ZnMoN2 (P6_3/mmc, no. 194), +0.75% biaxial strain in the (10-10) plane
functional: DFT-LDA
elastic strain energy: 1.847 meV atom⁻¹
half-trace of the in-plane stress tensor (compression negative): 4.068 GPa